Calculated properties

r²SCAN-L predicts that AlAg8 (No. 139) has a volume of 17.4 Å³ per atom.